orthorhombic-I zirconium dioxide, biaxially strained by +1.6% in the (001) plane, cell otherwise fixed by DFT (r2SCAN) -> mean distance to the nearest neighbour 2.111 Å, shortest distance from O to its first shell of neighbours 2.076 Å, longest distance from O to its first shell of neighbours 2.252 Å
CaAgTeF [P4/nmm], -1% uniaxial strain parallel to [001] by PET-MAD-S 1.6 (machine-learned potential) -> volume 20.9 Å³/atom